Formula	System	Theory	Remark	Result
W(CO)* → W* + CO* on the W(110) surface	-	r²SCAN+rVV10//rev-vdW-DF2	this method puts whole depositions too far uphill	Δ_rE for separately adsorbed species 0.00 eV
non-crystalline ZrO2	reaction Zr-O + H2O → Zr-OH + H-O of one molecule with one Zr-O bond, one bond chosen as representative, 2.05 Å long, coordination 7 O at the attacked Zr and 3 Zr at the leaving O, angles to the bond at that O 98° and 140°	r²SCAN on r²SCAN+rVV10 geometries	the same calculation in r2SCAN+rVV10 missed its lab check on reaction energies; a learned potential made the glass; other bonds change too; the search is unsure in glasses with a metal; the attacked bond doesn't fully break	reaction energy relative to the gas-phase molecule and the pristine glass (negative = exothermic) 0.40 eV
conversion of IrF6* + SiH3* into IrF5* + SiH3F* on the Si-terminated IrSi(011) slab (bulk cell with b < a < c)	-	RPBE//rev-vdW-DF2	this method puts whole depositions too far uphill	Δ_rE for separately adsorbed species -0.78 eV
a-Al2O3 with a surface OH coverage of 7.2 per nm²	reaction O-[C4H12NSi]* + AlMe3 → O-AlMe2* + [C4H12NSi]Me (AlMe3 = trimethylaluminium) at a full inhibitor layer of bis(dimethylamino)dimethylsilane (bound by SiMe2(NMe2)2 + H* → SiC4H12N* + C2H7N; 1.8 per nm²), less one molecule per cell,, cell footprint 1.11 nm²	ωB97M-V//r²SCAN+rVV10	not checked against measurements; one patch of a glass that a learned potential made; other bonds change too; the slab has a lower form	reaction energy from the separated reactants to the adsorbed products -1.85 eV; reaction energy between isolated reactants and isolated products -0.89 eV
H transfer to the surface (SiH2I2* → SiHI2* + H*) on the Si-terminated (112) slab of tetragonal MoSi2 with a preadsorbed O layer of 12.1 atoms nm⁻²	1.24 nm² of surface per periodic cell	rev-vdW-DF2	not checked against measurements; the surface itself rearranges; the layer has a lower arrangement that the search missed; may include a further rebuilding of the surface	Δ_rE for separately adsorbed species -0.40 eV
the reaction MoO2(NH2)Cl2* + H* → MoO2(NH2)Cl* + HCl* on Mo/N-terminated β-Mo2N(001)	-	optB88-vdW//rev-vdW-DF2	this method puts whole depositions too far uphill	Δ_rE for separately adsorbed species 0.80 eV
a-HfO2 with a surface OH coverage of 6.7 per nm²	reaction [C4H9S]* + HfCp2Cl2 → Cl* + [C4H9S]Hf(C5H5)2Cl (HfCp2Cl2 = dichlorobis(cyclopentadienyl)hafnium) at a full inhibitor layer of butanethiol (bound by BuSH + OH* → C4H9S* + H2O; 3.3 per nm²), cell footprint 1.19 nm²	rev-vdW-DF2//r²SCAN+rVV10	not checked against measurements; one patch of a glass that a learned potential made; the separated products may be too high	reaction energy between isolated reactants and isolated products 0.57 eV
elementary step RuOF* + * → RuF* + O* on Ru(0001)	-	RPBE//rev-vdW-DF2	this method puts whole depositions too far uphill	Δ_rE for separately adsorbed species -0.69 eV